Simulation summary

Crystal  Space group  Functional  Result
RbSnAs  P63mc  r2SCAN+rVV10  m* of holes parallel to the (001) plane 1.3 m₀; mh* along c 0.15 m₀
C6H16BrN  P21  r2SCAN+rVV10  mh* (∥ b) 9.3 m₀; hole eff. mass (9° from [10−1]) 12 m₀; hole eff. mass (10° from [101]) 15 m₀
C10H14O  Cmc21  r2SCAN+rVV10  hole effective mass along the a axis 1.7 m₀; mh* along c 3.3 m₀; mh* (∥ b) 22 m₀
HfZrO4  P-1  r²SCAN  hole effective mass at 2° from the b axis 1.5 m₀; hole effective mass at 3° from the c axis 2.2 m₀; hole effective mass mh* at 2° from the (100) normal 17 m₀
LiMgVO4  Cmcm  r²SCAN  hole effective mass along the a axis 0.86 m₀; mh* (∥ b) 3.9 m₀; mh* along c 4.0 m₀
strontium carbonate (SrCO3)  P21/m  r²SCAN  mh* (∥ b) 1.5 m₀; hole effective mass mh* at 16° from the (100) normal 1.6 m₀; hole effective mass at 16° from the c axis 9.7 m₀
FrKTl2Cl8  I-4  r2SCAN+rVV10  m* of holes parallel to the (001) plane 9.9 m₀; mh* along c 25 m₀
C20H26N4  P-1  r2SCAN+rVV10  hole band mass in a direction inclined at 11° to [100] 2.7 m₀; hole effective mass at 14° from the c axis 7.4 m₀; mh* (8° from b*) 22 m₀
KNa4CuO2Te  P4/mmm  r²SCAN  m* of holes parallel to the (001) plane 3.9 m₀; mh* along c 2.0 m₀
KNaHgSe2  P2/c  r2SCAN+rVV10  hole effective mass mh* at 11° from the (100) normal 1.1 m₀; mh* (∥ b) 1.4 m₀; hole effective mass at 11° from the c axis 1.8 m₀
Na4OI2  I4/mmm  r²SCAN  m* of holes parallel to the (001) plane 4.8 m₀; mh* along c 26 m₀
Sb2P4O13  C2/c  r2SCAN+rVV10  mh* (∥ b) 1.4 m₀; hole band mass in a direction inclined at 8° to [100] 4.6 m₀; hole effective mass mh* at 8° from the (001) normal 18 m₀
Y8Cu7MgO20  P1  r²SCAN  mh* (7° from b*) 10 m₀; hole band mass in a direction inclined at 6° to [100] 12 m₀; hole effective mass mh* at 3° from the (001) normal 22 m₀
beta-silver metavanadate  C2/m  r²SCAN  hole eff. mass (4° from [10−1]) 4.1 m₀; mh* (∥ b) 5.8 m₀; hole effective mass mh* at 22° from the (001) normal 12 m₀
Tb7PtI12  R-3  r2SCAN+rVV10  m* of holes parallel to the (001) plane 6.3 m₀; mh* along c 4.4 m₀
BaCd2S3  Cmc21  r2SCAN+rVV10  mh* along c 0.52 m₀; mh* (∥ b) 1.5 m₀; hole effective mass along the a axis 4.3 m₀
Sr3Fe2WO9  C2/m  r2SCAN+U  mh* (∥ b) 0.99 m₀; hole effective mass at 3° from the c axis 1.2 m₀; hole effective mass mh* at 3° from the (100) normal 6.6 m₀
AgPa2NbO8  I-4  r²SCAN  m* of holes parallel to the (001) plane 3.8 m₀; mh* along c 6.3 m₀
CsHg3Br7  C2/m  r2SCAN+rVV10  mh* (∥ b) 1.6 m₀; hole eff. mass (7° from [10−1]) 1.8 m₀; hole eff. mass (24° from [101]) 8.8 m₀
Cs2GeI2Br4  I4/mmm  r2SCAN+rVV10  m* of holes parallel to the (001) plane 1.6 m₀; mh* along c 0.75 m₀
CsLi6NbO6  R-3m  r²SCAN  m* of holes parallel to the (001) plane 1.6 m₀; mh* along c 4.1 m₀
AgPt2S3  P-3m1  r²SCAN  m* of holes parallel to the (001) plane 0.69 m₀; mh* along c 1.0 m₀
LiAlB14  Imma  r²SCAN  mh* (∥ b) 0.54 m₀; mh* along c 1.1 m₀; hole effective mass along the a axis 1.1 m₀
KAuPuS3  Cmcm  r2SCAN+rVV10  mh* along c 0.64 m₀; hole effective mass along the a axis 3.1 m₀
SrZnGe2O6  C2/c  r²SCAN  hole band mass in a direction inclined at 18° to [100] 2.4 m₀; mh* (∥ b) 10 m₀; hole effective mass mh* at 18° from the (001) normal 11 m₀
NaLiV2O6  C2/c  r²SCAN  hole effective mass mh* at 12° from the (100) normal 5.2 m₀; hole effective mass at 12° from the c axis 32 m₀; mh* (∥ b) 34 m₀
HgZnSe2  R3m  r2SCAN+rVV10  m* of holes parallel to the (001) plane 0.43 m₀; mh* along c 1.7 m₀
C10H4I2  P21/c  r2SCAN+rVV10  mh* (∥ b) 3.6 m₀; hole effective mass at 2° from the c axis 5.2 m₀; hole effective mass mh* at 2° from the (100) normal 21 m₀
Ag5(AsO4)Se  P4/nmm  r²SCAN  m* of holes parallel to the (001) plane 0.61 m₀; mh* along c 1.4 m₀
C13H11Cl2N2Sb  P21/m  r2SCAN+rVV10  mh* (∥ b) 5.9 m₀; hole effective mass mh* at 13° from the (100) normal 7.1 m₀; hole effective mass at 13° from the c axis 13 m₀
NaLiZn2F8  C2/m  r²SCAN  hole eff. mass (4° from [101]) 6.1 m₀; mh* (∥ b) 7.7 m₀; mh* along [10−1] 16 m₀
HgGaAlTe2Se2  C2  r2SCAN+rVV10  hole band mass in a direction inclined at 8° to [100] 0.19 m₀; mh* (∥ b) 0.71 m₀; hole effective mass mh* at 8° from the (001) normal 1.9 m₀